crystal  space group  system  theory  largest shift of a host atom [Å]
monoclinic GeSiC₃  Cm  neutral Ge vacancy defect (site 2 of 2), periodic cell with 50 atoms  r²SCAN  0.348
monoclinic In₂Al₃P₂Sb₃  Cm  neutral O interstitial, periodic cell with 30 atoms  r²SCAN  0.444